| Compound | Symmetry | System | Theory | Result |
|---|---|---|---|---|
| Ga₄AlP₄Sb | Imm2 | ε_biax = -3% in the (001) plane, all other strains zero | r2SCAN | E(ε) − E(0) 23.90 meV atom⁻¹; mean in-plane stress σ_∥ (positive = tensile) -6.243 GPa |
| Cu₂SiS₃ | Cmc2₁ | ε_[100] = -1%, uniaxial | r2SCAN+rVV10 | E(ε) − E(0) 0.595 meV atom⁻¹; tension-positive uniaxial stress -1.093 GPa |